Computed values

4H-NbSe$_2$, 2D sheet, 1 layer
functional: r2SCAN+D3(BJ)
energy of cleavage: 0.5 J/m^2

PbSeO3 (P21/m), sheet, 1 layer
functional: HSE06@PBE
calculated electronic band gap: 4.9 eV
measured: bulk PbSeO3 (P21/m): band gap 3.17 eV

ordered Sr$_{0.5}$Ca$_{0.5}$Br$_2$ (No. 166)
functional: MACE-MPA-0 (machine-learned potential)
bulk modulus B$_0$: 30 GPa

ordered Hf$_{0.5}$Ti$_{0.5}$N (No. 59)
functional: PBE
density of states N(E) averaged over approximately E$_F$ ± 0.2 eV: 0.341 states/eV per atom
shear modulus (VRH average): 139.4 GPa
E$_{Hill}$: 354.2 GPa
ν$_{VRH}$: 0.271
longitudinal wave velocity of the polycrystalline aggregate: 6.709 km/s
v$_t$ (polycrystal): 3.763 km/s

Ca$_3$CTe (No. 221), Br on the Te site (Br$_{\mathrm{Te}}$), 1 in 7
functional: PBE
substitution energy E$_{sub}$: 0.8 eV

ordered MoS$_{1.25}$Te$_{0.5}$Se$_{0.25}$ (No. 6)
functional: PBE+D3(BJ)
average volume per atom: 19 A^3/atom

Ga2Al3Sb4As (R3m), (11-20) surface, 4.3 Å film
functional: PBEsol+D3(BJ)
calculated electronic band gap: 1.4 eV

Zn4Se2TeS (I-42m), (100) surface, 14.2 Å film
functional: LDA
calculated electronic band gap: 0.7 eV